DFT results

Formula & Symmetry & System & Theory & Remark & Result \\
\hline
monoclinic HfO2 & P21/c & W on Hf's site next to Y on Hf's site, in its lowest form at each charge & DD-r2SCAN & not checked against measurements & (0/-1) charge transition level above the VBM 4.05 eV; pressure coefficient of ε(0/-1) − E$_V$ 21 meV/GPa; d(E$_C$ − E$_T$)/dp, 0/-1 level -14 meV/GPa \\
amorphous SiO$_2$ with an areal OH density of 4.1 groups/nm² & - & reaction O-H* + O-Cu(hfac)* → (O)2Cu* + Hhfac (later ligand exchange; following O-H* + Cu(hfac)2 → O-Cu(hfac)* + Hhfac; the grafted Cu is bonded to one O and one OH of the surface), lateral cell area of 1.45 nm² & ωB97M-V//r2SCAN+rVV10 & not checked against measurements; may be largely strain; one patch of a glass that a learned potential made & ΔE$_{rxn}$ (separated products) 1.84 eV; energy of reaction to the adsorbed products (desorption not included) 0.92 eV; energy cost of desorbing the gaseous product from the surface 0.93 eV \\